Simulation summary

hybrid DFT (HSE06) run on tetragonal Hg4MgS5 [I-4m2] finished: calculated E_g = 0.96 eV
hybrid DFT (HSE06) run on MgInBO4 [Pnma] finished: calculated E_g = 5.06 eV
HSEsol run on rhombohedral GaZn7Mg6Te7Se7 [R3] finished: calculated E_g = 1.40 eV
hybrid DFT (HSE06) run on orthorhombic AlInCl4 [Pnna] finished: calculated E_g = 5.18 eV
G0W0 with spin-orbit coupling run on tetragonal beta-bismuth oxide finished: calculated E_g = 2.77 eV [measured: band gap 2.58 eV (β, tetragonal)]
DFT (r2SCAN) run on hexagonal Zr3N2Se2 [P63/mmc] finished: calculated E_g = 0.00 eV
r2SCANh run on luzonite-type Ga3InP4 finished: calculated E_g = 2.14 eV
hybrid DFT (HSE06) run on orthorhombic BeBaH2F2 [Pnma] finished: calculated E_g = 5.45 eV